First-principles data

| crystal | symmetry | case | functional | remark | result |
|---|---|---|---|---|---|
| α-RbN3 | I4/mcm | Rb-site Na (Na(Rb)), 1 in every 8 substituted | HSE | doubtful: it includes the strain energy of another functional's geometry | substitution energy E_sub 0.6 eV |
| ordered Cd0.8Zn0.2S0.8Te0.2 | Imm2 | - | BEEF-vdW | - | calculated largest gap near E_F 0.485 eV; calculated E_gap (HOMO-LUMO) 0.485 eV |
| PbSnS2 | P3m1 | neutral S vacancy (next to 3 Pb), 36-atom cell, from the pure elements | rVV10 | - | E_form 2.2 eV |
| CuNa5O2S | P4/mmm | Cu-site Mn (Mn(Cu)), 1 in every 4 substituted | PBEsol+DMFT | - | long-time d-shell moment in the paramagnet (maximum over sites) 4.256 μ_B; max. d-shell μ_inst 4.330 μ_B |
| RhPt4 | R-3m | - | DFT-LDA | - | density of states N(E) averaged over approximately E_F ± 0.4 eV 1.564 states/eV per atom |
| Ga4ZnAu3La2 | P-4m2 | - | r²SCAN | - | length of lattice vector a 4.400 angstrom; unit cell dimension c 10.61 angstrom |
| BiIn3Se(100) | P21/m | film 19.5 angstroms in thickness | HSE | - | calculated bandgap 0.0 eV |
| Zn3Cd2MgTe6 | Pm | neutral missing Te atom (V(Te)) (site 4 of 6), 24-atom supercell | HSE | - | avg. 1NN radial relaxation around the defect (+ outward, − inward) -0.196 angstrom; displacement d_max of the most displaced host atom 0.832 angstrom |
| IrBaAs2(001) | Cmcm | film 9.0 angstroms in thickness | r²SCAN | - | average nearest-neighbour interatomic distance 2.672 angstrom; slab thickness between the outermost nuclei 7.248 angstrom; shortest interatomic distance d_min 2.392 angstrom |
| Pb6Sn6S8TeSe3 | Cm | - | DFT-LDA | doubtful: it includes the strain energy of another functional's geometry | heat of formation -0.5 eV atom⁻¹ |
| Ru2SrGeAs | I4mm | - | GGA-PBEsol | - | density of states N(E) averaged over approximately E_F ± 0.4 eV 0.498 states/eV per atom |
| YCu4As2 | P42/mnm | (100) surface, 11.0 Å film | r²SCAN | - | surface energy σ 1.1 J/m² |
| Mn2CoAl | F-43m | Rh substituting for Co, 1 in 8 | vdW-DF-cx | doubtful: the moment doesn't fit the electron count, so bands are partly filled on this k-mesh | calculated E_gap (HOMO-LUMO) 0.000 eV |
| Sc2LaMg9 | C2/m | neutral missing Sc atom (V(Sc)), 36-atom supercell, referenced to the pure elements | r²SCAN | - | E_form 1.8 eV |
| ThRh4B4 | P42/nmc | - | r²SCAN+SOC | - | density of states N(E) averaged over approximately E_F ± 0.4 eV 0.389 states/eV per atom |
| Ti3AsSe3 | P63/m | - | GGA-PBEsol | - | bulk modulus B_0 67 GPa |
| In2Au2Pd3 | R-3m | - | r²SCAN | - | density of states N(E) averaged over approximately E_F ± 0.4 eV 0.325 states/eV per atom |
| As9SeS5 | Cm | - | rev-vdW-DF2 | - | crystal density 4.870 g/cc; average nearest-neighbour interatomic distance 2.504 angstrom; length of lattice vector a 6.387 angstrom; lattice parameter b 11.08 angstrom; unit cell dimension c 9.202 angstrom; angle between the a and c axes of the conventional cell 107.0 ° |
| AlZnMg3 | C2/m | - | r²SCAN | - | heat of formation 0.0 eV atom⁻¹ |
| AgZr2Sc6(10-10) | P-62m | film 21.8 angstroms in thickness | BEEF-vdW | doubtful: it includes the strain energy of another functional's geometry | surface energy σ 1.5 J/m² |
| GeSi13 | R3 | - | PBEsol0 | - | calculated largest gap near E_F 1.668 eV; calculated E_gap (HOMO-LUMO) 1.668 eV |
| Zn4AuPt3(110) | P4/mmm | film 10.1 angstroms in thickness | WC | doubtful | density of states N(E) averaged over approximately E_F ± 0.2 eV 0.377 states/eV per atom |
| Pd5Mn2Sb | Pbam | - | PBEsol+DMFT | - | long-time d-shell moment in the paramagnet (maximum over sites) 4.085 μ_B; max. d-shell μ_inst 4.155 μ_B |
| ordered W0.4Mo0.6S0.4Se1.6 | Cm | sheet, N = 2 layers | r²SCAN+D3(BJ)-ATM | - | E_vac − E_VBM 5.3 eV |
| CeSb | Fm-3m | (001) surface, 6.3 Å film | optPBE-vdW | - | net magnetic moment μ 0.5 μB/atom |
| Li2CuSn2 | - | (001) film, about 10 Å thick, with In for the outermost Li | DFT-LDA | - | work function φ 4.5 eV |
| Co6HfZr2Si6 | Fmmm | - | SevenNet-0 (machine-learned potential) | - | shear modulus (VRH average) 56.04 GPa; E_Hill 151.8 GPa; polycrystalline Poisson's ratio ν (Hill average) 0.355; polycrystalline longitudinal sound velocity 5.869 km/s; speed of sound (shear waves, polycrystal) 2.784 km/s; Debye temperature from elastic constants 391.4 K |
| CuGd3O6(110) | P-1 | film 5.9 angstroms in thickness | GGA-PBEsol | - | E_vac − E_VBM 5.4 eV |
| Ti3C | Immm | - | PET-OMat-S (machine-learned potential) | - | heat of formation -0.5 eV atom⁻¹ |
| PbCdSe2 | P63mc | - | r²SCAN | - | length of lattice vector a 4.246 angstrom; unit cell dimension c 15.69 angstrom |
| ordered Si0.5Ge0.25Sn0.25 | P2/m | Si-site Al (Al(Si)) (next to 1 Ge and 3 Si), 1 in every 16 substituted | SOGGA | - | substitution energy E_sub -0.1 eV |
| Rh7Yb4As6 | Im-3m | neutral missing As atom (V(As)), 34-atom supercell | r²SCAN | 4f moments left out | density of states N(E) averaged over approximately E_F ± 0.4 eV 0.406 states/eV per atom; largest atomic spin magnetic moment 0.000 μ_B |